DFT results

1. wurtz-stannite GaCd₂AgS₄: G₀W₀@r²SCAN (with r²SCAN's spin-orbit coupling added) computed least direct gap by G0W0 with spin-orbit coupling 2.40 eV, computed excess of the least direct gap over the band gap by G0W0 with spin-orbit coupling 0.00 eV